First-principles data

With transition-state theory on rev-vdW-DF2//r2SCAN+rVV10, we obtain for the reaction N-H* + HfCl4 → N-HfCl3* + HCl at a full inhibitor layer of methanesulfonic acid (bound by MeSO3H + NH2* → CH3SO3* + NH3; 3.4 per nm²), less one molecule per cell, on amorphous Si3N4 with 4.3 NH2 and 4.3 NH per nm² (1.16 nm² cell, gas at 10 Pa) (remark: not checked against measurements; an unconfirmed saddle; its edge-sharing tetrahedra may be unusually reactive; one patch of a glass that a learned potential made; the slab has a lower form; with estimated vibrations) a log10 of the net rate per site in s⁻¹ at 150 °C, ignoring competing reactions of -3.2, a log10 of the net rate per site in s⁻¹ at 250 °C, ignoring competing reactions of -2.8 and a log10 of the net rate per site in s⁻¹ at 350 °C, ignoring competing reactions of -2.5.

Calculations on Al0.75Sc0.25N in the flat-layer P6_3/mmc-type hexagonal structure (planarity imposed), 8.33% of cation sites occupied by Ga (σ = 0, single SQS configuration, Al32Sc12Ga4N48) with DFT-PBEsol (remark: not checked against measurements) yield a ΔE relative to wurtzite of 101.5 meV per formula unit.

With r2SCAN+rVV10, we obtain for Pt(111)-supported Co5 cluster (minimum-energy surface-parallel geometry) a shortest Co-Co internuclear distance in the cluster of 2.41 Å, a distance to the nearest surface Pt atom of 2.44 Å, a Σq_Bader over the cluster atoms of 1.94 e, a Hirshfeld net spin population N↑ − N↓ of the cluster of 11.3 Bohr magnetons and an E_adh (vs. isolated cluster at its as-adsorbed geometry, positive if bound) of 12.81 eV.

With ωB97M-V//ωB97X-D3(BJ), we obtain for the gas-phase dissociation MgH(NMe2) → MgH + NMe2 (remark: not checked against measurements) a bond strength (BDE, 0 K) of 2.96 eV.